Calculated properties

KRbMg₃GeP₄ (P2, #3) | r²SCAN | average distance d_avg from Rb to the 20 nearest atoms: 3.964 angstrom | average distance d_avg from K to the 20 nearest atoms: 3.965 angstrom